First-principles data

GGA-PBEsol predicts that MgCu2Zn4 [I4/mmm, No. 139] has a cell volume per atom of 14.0 Å3/atom.